Simulation summary

## Mo6NiSe8 (space group R-3)
GGA-PBEsol results
formation energy: -0.45 eV per atom